reaction CHCHCHC* → CCHCHC* + H* on C54-TiSi2(131) by non-spin-polarized r2SCAN+rVV10//rev-vdW-DF2 in VASP (remark: the same calculation in rev-vdW-DF2 missed its lab check; these minima needn't be the lowest) -> forward barrier height from the neighbouring reactant-side minimum to the transition state 0.545 eV, reverse barrier from the local minimum just after the transition state 0.485 eV